Within r2SCAN meta-GGA, silver(I) fluorosulfate (AgSO₃F) (P2₁, No. 4) is found to have an energy separation between the two highest valence bands of 0.05 eV.